| compound | system | theory | remark | quadrupole coupling C_Q of ¹⁷O [MHz] |
|---|---|---|---|---|
| amorphous InGaZnO4 of low density (5.24 g/cm³) | O atom (bonded to 2 Ga and 1 Zn at 1.77 to 1.94 Å), defect-free, quenched sample 1 | HSE06 on r²SCAN geometries | such values missed their lab check; a learned potential made the glass | 4.99 |